{"formula": "ordered Cs0.25Rb0.25Li0.5Br", "sg": "Imm2", "case": "strained +3.6% in shear between [100] and [010]", "xc": "r²SCAN", "E_strain [meV per atom]": 0.740, "tangential stress [GPa]": 0.203}
{"formula": "ordered Sn0.5Si3.5Ge3C", "sg": "R3m", "case": "(0001)-plane biaxial strain: +1.6%", "xc": "GGA-PBEsol", "E_strain [meV per atom]": 5.740, "avg. in-plane stress (+ = tension) [GPa]": 3.004}